Computed values

Calculations on F substituting for O (site 1 of 5) in CoC14N2H18O5 (Pm) (1 in 5) with rVV10 yield a net spin moment of the cell of 2 μB and a largest spin moment on one atom of 2.224 μB. With rVV10, we obtain for a 2D sheet of LaFI2 (P6_3/mmc) (N = 2 layers) a calculated smallest direct gap of 2.572 eV. With PBEsol, we obtain for ordered Zr0.5Ti0.5As (R3m) a density of states within about 0.2 eV of the Fermi level of 0.284 states/eV per atom and a mean Fermi velocity of 2.817 10⁵ m/s. Calculations on Au4InSnSb2 (Fmmm) with HSE06 yield a calculated band gap of 0.0 eV.